Computed values

amorphous InGaZnO4 of low density (4.75 g/cm³), Ga atom (with a share of the trapped electrons; neighbours O at 1.87, 1.89 and 1.94 Å; nearest metal In at 2.95 Å; 1.7 Å from the defect) at an O vacancy (charge 0; the missing O was bonded to 1 In, 1 Ga and 1 Zn; nearest metals In at 1.7 Å, Ga at 1.7 Å, Zn at 2.4 Å, Ga at 3.0 Å and Zn at 3.7 Å) by r2SCAN (remark: a learned potential made the glass) → change in s-orbital occupation in the atomic sphere relative to the same atom in the defect-free structure 0.07